Compound  System  Functional  Remark  Result
Ga_Si at the CoSi2/Si(001) interface with 0.5 ML Co  areal density 1.69 × 10¹⁴ cm⁻²  HSE06  the contact is strongly strained; an idealized interface; the same calculation in r2SCAN failed its lab check  E_seg (from bulk Si) -0.88 eV; interface segregation energy with respect to a bulk-like site in CoSi2 -0.53 eV; partitioning energy (bulk CoSi2 minus bulk Si) -0.35 eV
zinc oxide (0001)–V2B3 interface  -  r2SCAN with HSE06 band edges  this method failed its lab check  Schottky barrier to the conduction band -0.76 eV; Schottky barrier to the valence band 3.26 eV
crystalline Hf3AlN4–a-ZrO2 interface, with 7 O/nm² at the interface  -  r2SCAN with HSE06 band edges  a learned potential made the glass; doubtful  Schottky barrier to the valence band 4.019 eV
Ir(001) on ZnTiO3(0001) (ilmenite structure)  -  r2SCAN+rVV10  -  interfacial spacing d 2.06 Å
MoNb–a-HfO2 interface  -  r²SCAN  a learned potential made the glass; this method failed a lab check: effective work function on HfO₂  metal gate effective work function 3.809 eV
molybdenum digermanide (001) [Pnma]/silver gallium telluride (101) [I-42d] Schottky contact  -  r2SCAN+rVV10 with HSE06 band edges  this method failed a lab check: a barrier's change between two metals on one substrate  Schottky barrier to the conduction band 0.70 eV; Schottky barrier to the valence band 0.36 eV
thallium(0001)/Pd-terminated PdCoO2(0001) (delafossite type) interface  -  r2SCAN+rVV10  -  work of separation 3.10 J m⁻²; work of adhesion (limited to the metal's work of cohesion) 0.94 J m⁻²; equilibrium wetting angle θ_eq 0 deg; interfacial spacing d 2.20 Å
P-43m Cu3VS4(110) on Pnma GeSe(001)  -  r2SCAN+rVV10 with HSE06 band edges  -  valence band discontinuity ΔE_v (positive if higher in Cu3VS4) -0.34 eV; conduction band discontinuity ΔE_c (positive if higher in Cu3VS4) 0.33 eV